Calculated properties

When Li2MnAlS4 (space group P2/m) is calculated with r2SCAN shifted to the HSE06 gap, the zero-frequency electronic refractive index is 3.42, the high-frequency dielectric constant ε∞ is 11.7, the real refractive index (589 nm) is 2.56, the long-wavelength birefringence is 1.284, the Δn(589 nm) is 0.767 and the E_onset (direct absorption, α = 1/μm) is 0.98 eV.